First-principles data

When a Ga antisite on the As site (Ga_As) in ZB GaAs (charge -1, spin 1/2, about C3v symmetry, nucleus: Ga with 1 Ga at 2.39 Å and 3 As at 2.46 to 2.50 Å, 2.39 Å from the atom with the most spin, mean of 3 alike) is calculated with HSE06 hybrid DFT (remark: rough, as it's sensitive to the k-mesh; the isotropic part lacks core polarization), the ⁶⁹Ga principal hyperfine coupling constant (smallest in magnitude) is 15.0 MHz, the ⁶⁹Ga A-tensor eigenvalue of intermediate magnitude is 18.1 MHz and the principal value of A(⁶⁹Ga) with the greatest magnitude is 36.3 MHz.

When the vacancy-vacancy pair (V_N–V_Ga) in wurtzite GaN (charge +1, spin 1/2, about C1 symmetry, nucleus: Ga with 4 N at 1.94 to 1.95 Å, 3.5 Å from the atom with the most spin) is calculated with HSE06 hybrid DFT (remark: the isotropic part lacks core polarization), the ⁶⁹Ga principal hyperfine coupling constant (smallest in magnitude) is -6.29 MHz, the ⁶⁹Ga A-tensor eigenvalue of intermediate magnitude is -7.48 MHz and the principal value of A(⁶⁹Ga) with the greatest magnitude is -7.81 MHz.

When the vacancy-N pair (V_Zn–N_O) in InGaZnO4 (No. 10) (Ga and Zn ordered in rows, charge -2, spin 1/2, on the O site with 2 Ga and 2 Zn at a mean 2.03 Å, about Cs symmetry, nucleus: Ga with 4 O at 1.89 to 2.05 Å and 1 N at 1.90 Å, 1.9 Å from the atom with the most spin, mean of 2 alike) is calculated with HSE06 hybrid DFT (remark: the isotropic part lacks core polarization), the ⁶⁹Ga principal hyperfine coupling constant (smallest in magnitude) is -134 MHz, the ⁶⁹Ga A-tensor eigenvalue of intermediate magnitude is -138 MHz and the principal value of A(⁶⁹Ga) with the greatest magnitude is -140 MHz.

We ran HSE06 hybrid DFT on P incorporated on the O sublattice (P_O) in β-Ga2O3 (No. 12) (charge 0, spin 1/2, on the O site with 3 Ga at a mean 1.91 Å, about Cs symmetry, nucleus: Ga with 3 O at 1.83 to 1.84 Å and 1 P at 2.20 Å, 2.2 Å from the atom with the most spin) (remark: this charge is never the stable one; the isotropic part lacks core polarization) and found that its ⁶⁹Ga principal hyperfine coupling constant (smallest in magnitude) is -46.0 MHz, its ⁶⁹Ga A-tensor eigenvalue of intermediate magnitude is -56.9 MHz and its principal value of A(⁶⁹Ga) with the greatest magnitude is -60.6 MHz.

We ran HSE06 hybrid DFT on a Ga vacancy (V_Ga) in zinc-blende GaP (No. 216) (charge -1, spin 1, about C3v symmetry, nucleus: Ga with 4 P at 2.34 to 2.37 Å, 2.34 Å from the atom with the most spin, mean of 3 alike) (remark: the isotropic part lacks core polarization) and found that its ⁶⁹Ga principal hyperfine coupling constant (smallest in magnitude) is -21.9 MHz, its ⁶⁹Ga A-tensor eigenvalue of intermediate magnitude is -23.9 MHz and its principal value of A(⁶⁹Ga) with the greatest magnitude is -25.1 MHz.